formula; space group; system; functional; remark; result
indium gallium zinc oxide InGaZnO₄; P2/m, #10; oxygen–zinc divacancy (V_O–V_Zn), Ga and Zn ordered in rows, charge +1, spin 1/2, on the O site with 2 Ga and 2 Zn at a mean 1.99 Å, about C1 symmetry, nucleus: In with 6 O at 2.13 to 2.21 Å, 2.21 Å from the atom with the most spin; HSE06; -; "C_Q(¹¹⁵In) 149 MHz; asymmetry parameter of the electric-field-gradient (EFG) tensor 0.27; Voronoi spin population of the atom -0.006 electrons; s-orbital spin population in the atom's PAW sphere -0.005 electrons; l = 1 component of the spin population in the atom's PAW sphere -0.006 electrons; N_d↑ − N_d↓ in the atom's PAW sphere 0.001 electrons"
gaseous Sb(vinyl)⁺; -; doublet, cation of: vinylantimony; ωB97X-D3(BJ); -; "energy of zero-point vibrations 1.126 eV; lowest harmonic vibrational wavenumber 250 cm^-1; highest harmonic frequency ω_max 3240 cm^-1"
one Ta atom on free-standing pristine monolayer 1H-TaS2; -; where it lands; rev-vdW-DF2; the same calculation in r2SCAN+rVV10 missed its lab check; out-of-plane distance from the center plane of the sheet 2.19 Å
CF₂ adsorbed on OH-terminated amorphous HfO₂ (6.7 OH nm⁻²); -; coverage 0.84 per nm², intact; ωB97M-V//r2SCAN+rVV10; "not checked against measurements; partly dissociated, with a bond stretched by over 18%; one small patch, and a learned potential made the glass; at best metastable, as a reacted form is lower in r2SCAN+rVV10; a bond of the surface opens"; adsorption energy, negative when adsorption is favourable -1.50 eV